Calculated properties

Formula & Space group & System & Method & Remark & Calculated electronic band gap [eV] \\
\hline
GeSb2SeTe3 & Pm & -2% biaxial strain in the (001) plane & LDA & doubtful: the gap is so narrow that the bands may be crossed or inverted & 0.12 \\
tetragonal zirconium manganese germanide (ZrMnGe) & I4/mmm, #139 & +2.25% strain applied along the [001] axis & PBEsol+SOC & - & 0.00 \\